DFT results

HSE06-D3//r2SCAN+rVV10 gives ZrCp(NMe2)3 adsorbed on amorphous SiO2 with 4.1 OH per nm² (coverage 0.69 per nm², intact) (remark: the same calculation in r2SCAN+rVV10 missed its lab check; one small patch, and a learned potential made the glass; the surface is metastable, as it has a lower form; at best metastable, as a reacted form is lower in r2SCAN+rVV10) an E_ads (negative for stable adsorption) of -1.39 eV.
ωB97M-V//r2SCAN+rVV10 predicts that RuCp2 adsorbed on fluorinated monoclinic HfO2(001), with 7.6 bridging F per nm² (coverage 0.95 per nm², intact) (remark: not checked against measurements; one of several forms of this termination; the surface is metastable, as it has a lower form) has an E_ads (negative for stable adsorption) of -0.81 eV.
RPA@PBEsol//r2SCAN+rVV10 gives H₂S/Si(100)-p(2×2), clean surface with buckled dimers (coverage 0.85 per nm², intact) (remark: the same calculation in CCSD(T)-corrected RPA+rSE missed its lab check; at best metastable, as a reacted form is lower in r2SCAN+rVV10) an E_ads (negative for stable adsorption) of -0.74 eV.
rev-vdW-DF2//r2SCAN+rVV10 predicts that MoOCl4 adsorbed on bare α-Al2O3(0001) (coverage 0.73 per nm², intact) (remark: not checked against measurements; partly dissociated, with a bond stretched by over 18%; a bond of the surface opens) has an E_ads (negative for stable adsorption) of -2.64 eV.
optB88-vdW//rev-vdW-DF2 gives Si₂H₆ adsorbed on Ru(0001) already carrying 11.8 Si adatoms per square nanometre (1.02 nm² cell) (remark: the same calculation in rev-vdW-DF2 missed its lab check on clean surfaces; the layer has a lower arrangement that the search missed) an adsorption energy (negative values indicate binding) of -0.45 eV.